DFT results

6-cation-layer unsupported (101) slab of anatase TiO2 (space group I41/amd), 2×1 cell, bare, 1 Zn and 1 V_O per 39 Å² cell with Zn substituted for Ti, dopants in the outermost cation layer by one-shot HSE06 on r²SCAN+rVV10 orbitals and geometries (remark: the same calculation in r2SCAN+rVV10 missed its lab check) => segregation energy from the film's middle (negative if favorable) -1.008 eV per Zn